First-principles data

amorphous indium gallium zinc oxide with an atomic ratio of In:Ga:Zn = 4:1:1, In atom (neighbours O at 2.02, 2.11 and 2.21 Å; H at 1.75 Å; nearest metal In at 3.19 Å; 1.75 Å from the defect) at an O vacancy holding one H (charge -1; as H on metal; the missing O was bonded to 3 In and 1 Ga; nearest metals In at 2.2 Å, In at 2.2 Å, Ga at 2.6 Å, In at 2.9 Å and In at 3.0 Å) | LAK on r2SCAN geometries (remark: such values missed their lab check, which had only other elements; a learned potential made the glass; metals trap two of the electrons, and in HSE06 such forms are almost never as stable as charge +1; includes a lasting rearrangement of the glass) | QCC C_Q for In-115: -382 MHz | EFG tensor asymmetry: 0.77
amorphous In-Ga oxide (In:Ga = 3:1), In atom (bonded to 6 O; 2.89 Å from the defect) at interstitial H (charge -1; as a hydroxyl; nearest metals Ga at 2.5 Å, In at 2.6 Å, In at 2.9 Å, Ga at 3.0 Å and In at 3.1 Å) | LAK on r2SCAN geometries (remark: such values missed their lab check, which had only other elements; a learned potential made the glass; metals trap two of the electrons, and in HSE06 such forms are almost never as stable as charge +1; the sign means little, as η is near 1) | QCC C_Q for In-115: -152 MHz
amorphous oxide of In and Zn in the atomic ratio 5:1, In atom (bonded to 5 O; to 6 O without the defect; 2.69 Å from the defect) at interstitial H (charge -1; as a hydroxyl; nearest metals Zn at 2.4 Å, Zn at 2.5 Å, In at 2.7 Å, In at 2.7 Å and In at 3.5 Å) | r²SCAN (remark: such values missed their lab check, which had only other elements; a learned potential made the glass; it may ionize in a larger cell; metals trap two of the electrons, and in HSE06 such forms are almost never as stable as charge +1; includes a lasting rearrangement of the glass) | QCC C_Q for In-115: 248 MHz | EFG tensor asymmetry: 0.58
amorphous InGaZnO4 (cooled at 270 K/ps), In atom (bonded to 5 O; to 6 O without the defect; 2.60 Å from the defect) at an O vacancy holding one H (charge +1; as H on metal; the missing O was bonded to 1 In and 3 Zn; nearest metals Zn at 1.9 Å, Zn at 2.3 Å, In at 2.6 Å, Zn at 2.9 Å and Ga at 3.2 Å) | LAK on r2SCAN geometries (remark: such values missed their lab check, which had only other elements; a learned potential made the glass; includes a lasting rearrangement of the glass) | QCC C_Q for In-115: 203 MHz
amorphous In-Ga-Zn oxide (In:Ga:Zn = 2:1:1), In atom (with a share of the trapped electrons; neighbours O at 2.15, 2.20, 2.31 and 2.42 Å; nearest metal In at 2.81 Å; 1.83 Å from the defect) at an O vacancy (charge 0; the missing O was bonded to 2 In and 2 Zn; nearest metals In at 1.3 Å, In at 1.8 Å, Zn at 2.3 Å, Zn at 2.7 Å and Ga at 3.5 Å) | r²SCAN (remark: such values missed their lab check, which had only other elements; a learned potential made the glass; includes a lasting rearrangement of the glass) | QCC C_Q for In-115: -277 MHz | EFG tensor asymmetry: 0.58
amorphous In-Ga-Zn oxide (In:Ga:Zn = 3:1:2), In atom (bonded to 4 O; 3.80 Å from the defect) at an O vacancy (charge 0; the missing O was bonded to 3 In; nearest metals In at 1.3 Å, In at 1.9 Å, In at 2.6 Å, In at 3.6 Å and Zn at 3.8 Å) | HSE06 on r2SCAN geometries (remark: such values missed their lab check, which had only other elements; a learned potential made the glass) | QCC C_Q for In-115: 268 MHz
amorphous indium gallium zinc oxide with an atomic ratio of In:Ga:Zn = 1:2:1, In atom (bonded to 5 O; to 6 O without the defect; 3.87 Å from the defect) at interstitial H (charge -1; as H on metal; nearest metals Zn at 1.6 Å, In at 1.9 Å, Ga at 2.8 Å, In at 2.9 Å and In at 2.9 Å) | HSE06 on r2SCAN geometries (remark: such values missed their lab check, which had only other elements; a learned potential made the glass; usually not the lowest form at this charge) | QCC C_Q for In-115: -374 MHz
amorphous indium gallium zinc oxide with an atomic ratio of In:Ga:Zn = 2:2:1, In atom (bonded to 5 O; 3.92 Å from the defect) at interstitial H (charge +1; as a hydroxyl; nearest metals Ga at 2.3 Å, Zn at 2.6 Å, Ga at 2.9 Å, In at 3.1 Å and Ga at 3.2 Å) | HSE06 on r2SCAN geometries (remark: such values missed their lab check, which had only other elements; a learned potential made the glass; includes a lasting rearrangement of the glass) | QCC C_Q for In-115: -172 MHz
amorphous indium gallium zinc oxide with an atomic ratio of In:Ga:Zn = 3:2:1, In atom (with a share of the trapped electrons; neighbours O at 2.23, 2.23, 2.24 and 2.38 Å; nearest metal In at 2.81 Å; 4.25 Å from the defect) at interstitial H (charge -1; as a hydroxyl; nearest metals Zn at 2.3 Å, Ga at 2.5 Å, In at 2.7 Å, In at 2.7 Å and In at 2.7 Å) | HSE06 on r2SCAN geometries (remark: such values missed their lab check, which had only other elements; a learned potential made the glass; it may ionize in a larger cell; metals trap two of the electrons, and in HSE06 such forms are almost never as stable as charge +1; includes a lasting rearrangement of the glass; the sign means little, as η is near 1) | QCC C_Q for In-115: -282 MHz | EFG tensor asymmetry: 0.95
amorphous indium gallium zinc oxide with an atomic ratio of In:Ga:Zn = 5:1:3, In atom (bonded to 5 O; 2.90 Å from the defect) at interstitial H (charge +1; as a hydroxyl; nearest metals Zn at 2.2 Å, Ga at 2.4 Å, In at 2.5 Å, In at 2.8 Å and In at 2.9 Å) | HSE06 on r2SCAN geometries (remark: such values missed their lab check, which had only other elements; a learned potential made the glass) | QCC C_Q for In-115: 216 MHz
amorphous indium gallium zinc oxide with an atomic ratio of In:Ga:Zn = 2:1:2, In atom (bonded to 6 O; 3.74 Å from the defect) at interstitial H (charge -1; as a hydroxyl; nearest metals Ga at 2.4 Å, Zn at 2.4 Å, Zn at 2.6 Å, Zn at 2.7 Å and Zn at 2.9 Å) | LAK on r2SCAN geometries (remark: such values missed their lab check, which had only other elements; a learned potential made the glass; metals trap two of the electrons, and in HSE06 such forms are almost never as stable as charge +1; includes a lasting rearrangement of the glass) | QCC C_Q for In-115: 237 MHz
amorphous indium gallium zinc oxide with an atomic ratio of In:Ga:Zn = 10:1:1, In atom (bonded to 6 O; 3.98 Å from the defect) at interstitial H (charge -1; as H on metal; nearest metals In at 1.9 Å, In at 1.9 Å, In at 2.4 Å, Zn at 2.7 Å and In at 3.0 Å) | HSE06 on r2SCAN geometries (remark: such values missed their lab check, which had only other elements; a learned potential made the glass; usually not the lowest form at this charge; the sign means little, as η is near 1) | QCC C_Q for In-115: -119 MHz